Computed values

- C4H14F2CoN2O6 (space group P2_1/c): GGA-PBEsol mean distance between the fluorine site and the 5 closest atoms 1.967 angstrom